Calculated properties

Compound, Symmetry, System, Theory, Remark, Result
LaYSi2, Amm2, -, rMS-RPBEl, -, D(E) averaged from about 0.4 eV below to about 0.4 eV above EF 0.629 states/eV per atom
In5P2As3, C2, "Te substituting for P, 1 in 6", MS0, -, calculated HOMO-LUMO energy gap ΔEHL 0.000 eV
TaSnS3Se, P3m1, "point defect Cl_S (site 2 of 3), substitution level 1/12", PET-MAD-S 1.6 (machine-learned potential), doubtful: it includes the strain energy of another functional's geometry, energy of substitution -0.28 eV
In2GaSe3, C2/m, "point defect Hg_In (next to 1 In and 3 Se), substitution level 1/12", r2SCAN+D3(BJ)-ATM, -, energy of substitution 1.51 eV
SrNiCuSi, R3m, "(11-20) surface, 10.1 Å film", LDA, doubtful: it includes the strain energy of another functional's geometry, surface energy 1.38 J/m²
Hf2PSe, R3m, "As substituting for P, 14.3% As", HSE12, -, D(E) averaged from about 0.4 eV below to about 0.4 eV above EF 0.430 states/eV per atom
Ga2Se2Te, I41md, "point defect Sn_Te, substitution level 1/8", PET-OMAD-S (machine-learned potential), -, energy of substitution 1.60 eV
TaRh, Pmma, "(001) surface, 4.8 Å film", PBEsol, -, surface energy 2.33 J/m²
MnRuCoSi, F-43m, "(110) surface, 8.1 Å thick film", PBEsol, -, WF 4.76 eV
Cs3K3Te2SSe3, R3, -, LDA, doubtful: it includes the strain energy of another functional's geometry, CsKTeSe–CsKSSe mixing energy (P3m1 endmembers as reference) 6.837 meV per atom
1T-HfS2, P-3m1, "sheet, 3 layers", LDA, -, electron band mass 0.44 m_0
Zr6AuGa, Pm-3, -, HSE06, -, D(E) averaged from about 0.4 eV below to about 0.4 eV above EF 0.688 states/eV per atom
YPdAuAg, I-4m2, -, r2SCAN, -, D(E) averaged from about 0.4 eV below to about 0.4 eV above EF 0.432 states/eV per atom
NbNiCuAl, F-43m, "point defect Al_Nb⁰, 32 atoms/cell", r2SCAN, -, mean radial shift ⟨Δr⟩ of the defect's first neighbours (negative if inward) -0.106 Å; max. displacement of host atoms 0.206 Å
PbSnTe2, R3m, "(11-20) surface, 6.6 Å thick film", PET-OMat-S (machine-learned potential), -, surface energy 0.24 J/m²
LiLuNiGe, F-43m, -, LDA, -, hole effective mass (harmonic mean over directions) 0.291 m_0
AgInSe2, P3m1, "(11-20) surface, 4.3 Å thick film", PBEsol, -, surface energy 0.20 J/m²
PdNi2Al3, P4/mmm, "(110) surface, 8.2 Å thick film", r2SCAN, doubtful, D(E) averaged from about 0.2 eV below to about 0.2 eV above EF 0.432 states/eV per atom
Rb2CaCl2I2, I4/mmm, "(100) surface, 10.6 Å thick film", HSEsol, -, calculated bandgap 4.75 eV
KCrOsO6, P312, "(11-20) surface, 5.1 Å thick film", HSEsol, not the ground state; doubtful: this k-mesh is coarse for a metal, IP 6.92 eV
CoNi3Cu4, Cmm2, "neutral Ni-on-Cu antisite (site 3 of 3), 32-atom cell", r2SCAN, -, mean radial shift ⟨Δr⟩ of the defect's first neighbours (negative if inward) -0.014 Å; max. displacement of host atoms 0.046 Å
Sc5GeS5, -, "slab model of the (100) surface, ca. 11 Å thick, in the ordered crystal's own setting", HSE06, -, WF 3.45 eV
Mg4La2AuAg, Amm2, "(110) surface, 4.0 Å thick film", WC, doubtful: it includes the strain energy of another functional's geometry, surface energy 1.15 J/m²
2H-WTe2, -, "point defect Ca_W, substitution level 1/8", r2SCAN+rVV10, -, a 3.589 Å; lattice parameter c 14.31 Å; average nearest-neighbor distance at the 6-coordinate dopant site 2.934 Å; relative change in volume per atom 3.651 %
Pt2Pd, I4/mmm, -, MS-B86bl, -, calculated bandgap 0.00 eV
In6P2As3Sb, P2/m, "point defect V_As⁰ (site 1 of 2), 24 atoms/cell", LDA, -, D(E) averaged from about 0.4 eV below to about 0.4 eV above EF 0.423 states/eV per atom
SrLaCoH6, F-43m, "point defect La_i⁰, 36 atoms/cell", PBEsol, -, D(E) averaged from about 0.4 eV below to about 0.4 eV above EF 0.388 states/eV per atom; electron spin polarization in an energy window around EF 1.09 %; largest single-site spin moment (m_max) 0.738 μB
Mo12PtSi3, Pmmm, "point defect V_Mo⁰ (site 3 of 5), 32-atom supercell, elemental reference states", r2SCAN+SOC, doubtful: it includes the strain energy of another functional's geometry, formation enthalpy 2.78 eV
PbO2, -, "slab model of the (110) surface, ~9 Å thick, outermost O replaced by S", r2SCAN, -, IP 6.93 eV
LuWO4, P2/c, -, PET-OMat-S (machine-learned potential), -, volume 12.2 Å³ per atom
Y3Sb, P1, "point defect Y_i⁰, 32-atom supercell, Y-rich conditions", HSE06, doubtful: it includes the strain energy of another functional's geometry, formation enthalpy 2.64 eV
PuRh3, Pm-3m, "(111) surface, 6.8 Å thick film", PET-OMat-S (machine-learned potential), -, surface energy 1.85 J/m²